Computed values

## orthorhombic AlAsO3 [Pnma]
r2SCAN+D4 results
net magnetic moment μ: 0.0 μB/atom

## monoclinic BaZn(BF4)F3 [P21]
HSE results
computed E_g: 7.5 eV